First-principles data

an unsupported 6-cation-layer HfO<sub>2</sub> (100) slab cleaved from the antipolar Pbca phase (indices for (a, b, c) = (10.0, 5.2, 5.0) Å, 2 NH<sub>3</sub>(ads) per 26 Å² on each side) was studied in one-shot HSE06 on r2SCAN+rVV10 orbitals and geometries (remark: not checked against measurements; the lowest empty level may be a vacuum state; sensitive to the arrangement of H; the k-mesh can miss a band edge), where its electron affinity E<sub>vac</sub> − E<sub>C</sub> (avg. of both sides) equals 0.62 eV and its calculated VBM–CBM gap (counting any surface states) equals 4.91 eV.
a free-standing (011) film of 8 cation layers cut from monoclinic (P21/c) ZrO2 (with 3 NH3 taken up on each face per 38 Å² cell) was studied in one-shot HSE06 on r2SCAN+rVV10 orbitals and geometries (remark: not checked against measurements; sensitive to the arrangement of H; the k-mesh can miss a band edge), where its electron affinity from the bulk CBM, averaged over both surfaces equals -0.15 eV.
Within HSE06 on r2SCAN+rVV10 geometries, a freestanding (100)-oriented nonpolar Pbcn Hf<sub>0.5</sub>Zr<sub>0.5</sub>O<sub>2</sub> thin film with a thickness of 6 cation layers (indexed with a = 4.9 Å, b = 5.7 Å, c = 5.2 Å, alternating Hf/Zr layers, coverage of 2 H<sub>2</sub>O per 30 Å² surface cell on each side) (remark: not checked against measurements; sensitive to the arrangement of H; the k-mesh can miss a band edge) is found to have an electron affinity from the bulk CBM, averaged over both surfaces of 2.00 eV.